DFT results

Q: What does HSE06 give for CdS (R3m) (+1.5% biaxial strain in the (0001) plane)?
A: The calculated lowest direct bandgap is 2.098 eV, the E(ε) − E(0) is 3.477 meV/atom and the half-trace of the in-plane stress tensor (compression negative) is 1.444 GPa.
As measured, unstrained CdS (wurtzite, P63mc) has a band gap of 2.41 eV (300 K).